First-principles data

1. polar orthorhombic (Pca21) ZrO2 with Al on 3.12% of the cation sites and H on 1.56% of the anion sites, stress-free, one quasi-random Zr31AlO63H cell, uniform polarization reversal through the tetragonal structure: DFT-LDA (remark: the same calculation in r2SCAN+rVV10 missed its lab check; real films switch at far lower fields) intrinsic coercive field for forward switching, from the steepest slope of the energy path 9.9 MV/cm, ideal coercive field from the steepest point of the switching energy profile, backward 8.4 MV/cm
2. the aqueous cleavage of the Ge-Ge bond of Ge(OH)3-GeH3 (a cluster model of germanium) by water (helped by H3PO4), 3 further explicit waters, etchant at 1 mol/L, associative path: ωB97M-V/SMD//B3LYP-D4 (remark: this method missed its lab check; ωB97M-V's barriers for Ge and SiGe are far above those from measured etch rates) activation free energy at 25 °C (largest rise from the reactants or any earlier minimum) 162.2 kJ/mol, log10(k_Eyring/s⁻¹) per bond at 25 °C with 1 mol/L etchant -15.6, log_10 of the second-order transition-state theory rate constant per bond in M⁻¹ s⁻¹ (25 °C, dilute limit) -15.6
3. TiN(100) with P in place of one Ti atom 4.2 Å below the surface: rev-vdW-DF2 (remark: this method missed its lab check on pure metals) substitutional impurity formation energy (μ_P set by gaseous PH3 minus 3/2 H2, μ_Ti by bulk solid Ti) 5.68 eV
4. Ga on Hf's site near the interface of amorphous HfO2 on amorphous InGaZn4O7, 6.0 Å into the amorphous HfO2 from interface 2, at a site bonded to 6 O: HISS (remark: one site in one model; involves a charge at which the stack's own anions bond to each other; a charge may be bound only by the small cell; the same calculation in HSE06 missed its lab check) defect effective U parameter centered on charge state +1 2.24 eV, defect effective U parameter centered on charge state 0 -0.88 eV
5. trigonal Nb2N [P-31m, No. 162], Sn in solid solution, rich limits set by the pure elements or spontaneous vacancies, ignoring other compounds: r2SCAN meta-GGA (remark: not checked against measurements; a lower, disordered structure isn't counted; this route is in doubt) Q_int (equilibrium, Nb-rich, from the most stable site) 6.04 eV, Q_int (equilibrium, N-rich, from the most stable site) 7.62 eV
6. amorphous In-Ga-Zn oxide (In:Ga:Zn = 1:3:6), O atom (bonded to 1 In, 2 Ga and 1 Zn; 3.05 Å from the defect) at interstitial H (charge +1; as a hydroxyl; nearest metals Zn at 2.3 Å, Zn at 2.4 Å, Zn at 2.5 Å, Zn at 2.6 Å and In at 2.8 Å): r2SCAN meta-GGA (remark: not checked against measurements; a learned potential made the glass; includes a lasting rearrangement of the glass; without the cell's charged background, about 0.2 eV higher per unit of positive charge; with the core hole its sign may differ) O 1s binding energy shift in the initial-state approximation, relative to the O mean in the pristine film -0.19 eV, initial-state chemical shift of the O 1s XPS binding energy from the same atom's defect-free value -0.83 eV
7. reaction cyclo[CCCH2CHCHCHCHCH]* → cyclo[CCCH2CCHCHCHCH]* + H* on Al/Cu-terminated θ-CuAl2(101): r²SCAN+rVV10//rev-vdW-DF2 (remark: not checked against measurements) reaction energy for separately adsorbed reactants and products 0.75 eV
8. glassy Ga2O3, O atom (bonded to 3 Ga; 3.10 Å from the defect) at an O vacancy with one H 2.3 Å away (charge -1; as H on metal; the missing O was bonded to 3 Ga; the metals nearest to the vacant site are Ga at 1.0 Å, Ga at 1.7 Å, Ga at 3.0 Å, Ga at 3.5 Å and Ga at 3.6 Å): HSE06 on r²SCAN geometries (remark: such values missed their lab check; a learned potential made the glass; metals trap two of the electrons; includes a lasting rearrangement of the glass) ¹⁷O C_Q 5.48 MHz
9. octafluorocyclobutane adsorbed on fluorinated rutile SnO2(110), with 4.7 terminal F and 4.7 bridging F per nm², coverage 0.78 per nm², intact: RPBE-D3//r²SCAN+rVV10 (remark: not checked against measurements; depends on the slab's thickness) ΔE_ads (negative means binding) -0.16 eV
10. ferroelectric orthorhombic HfO2, point defect Mg_Hf, net spin 1 μB at charge +1 and 0 μB at charge 0, in a metastable form at charge 0: r2SCAN meta-GGA (remark: the same atoms are lower as another defect) ΔQ (+1/0) 2.47 amu^½ Å, ΔR_max between charge states +1 and 0 0.14 Å
11. 2×1-reconstructed Si(100) surface with each dimer atom capped by a single hydrogen atom, reaction Si-H* + AlMe3 → Si-Me* + AlHMe2 (ligand's swap with surface hydrogen), 1.18 nm² cell: transition-state theory on r²SCAN+rVV10 (remark: not checked against measurements) base-10 logarithm of the forward reaction rate (s⁻¹ per vacant site) for the gaseous reactant at 1 Torr and 100 °C -7.0, base-10 logarithm of the forward reaction rate (s⁻¹ per vacant site) for the gaseous reactant at 1 Torr and 200 °C -5.6, base-10 logarithm of the forward reaction rate (s⁻¹ per vacant site) for the gaseous reactant at 1 Torr and 300 °C -4.6, base-10 logarithm of the forward reaction rate (s⁻¹ per vacant site) for the gaseous reactant at 1 Torr and 400 °C -4.0, log10 of the first-order rate constant in s⁻¹ for barrier crossing from the adsorbed state at 100 °C -0.9, log10 of the first-order rate constant in s⁻¹ for barrier crossing from the adsorbed state at 200 °C 1.8
12. corundum (Al2O3), Cl_O–Zn_Al pair, charge +1, spin 1/2, about C1 symmetry, nucleus: O with 3 Al at 1.87 to 2.03 Å, with the most spin: HSE06 hybrid DFT a_iso(¹⁷O) -52.6 MHz, electron–nuclear dipolar coupling constant T for ¹⁷O (A∥ = A_iso + 2T) -116 MHz, quadrupolar coupling constant χ of oxygen-17 -12.0 MHz, EFG asymmetry (V_xx − V_yy)/V_zz 0.27, atomic spin population (Voronoi partitioning) 0.741 electrons, spin-up minus spin-down s occupation in the atom's PAW sphere 0.012 electrons
13. wurtzite GaN [P63mc, No. 186], F_N–Mn_Ga pair, charge -1, spin 5/2, about C1 symmetry: DD-PBE0 on HSE06 geometries combined contribution of all fluorine atoms to the net spin magnetisation 0.06 electrons, combined contribution of all gallium atoms to the net spin magnetisation 0.14 electrons, combined contribution of all manganese atoms to the net spin magnetisation 4.52 electrons, combined contribution of all nitrogen atoms to the net spin magnetisation 0.28 electrons
14. Zn0.67Mg0.33O (wurtzite), Sc content 12.5% of cation sites, compensating cation vacancies 6.25% of cation sites, stress-free, one quasi-random Zn23Mg16Sc6O48 cell: r²SCAN+rVV10 crystal volume per cation-sublattice site 23.68 Å3, unit-cell c/a ratio 1.466, average internal structural parameter u 0.4212
15. Mo(110) (clean), band of the bend of SiH bonded to four Mo (the lower in wavenumber of 2 such; one mode per cell) at the reacting site after the step SiH3* → SiH2* + H* (earlier: SiH4 dissociates at its bond to H), 1.1 nm² cell: DFT (PBEsol) (remark: such values missed their lab check in r2SCAN+rVV10; the product may have lower forms) wave number (harmonic) 444 cm^-1
16. third transition state in the aqueous cleavage of the Si-O bond of Si(OH)2-O in the ring Si(OH)2O(SiH2O)4 (a cluster model of SiO2) by HF2⁻ with NH4⁺, 3 further explicit waters, etchant at 1 mol/L, its parts already together, associative path; at this point: Si-O breaks: B3LYP-D4/C-PCM interatomic distance r(Si-O) for the bond to the departing group 2.205 Å, absolute value of the imaginary frequency 123 cm^-1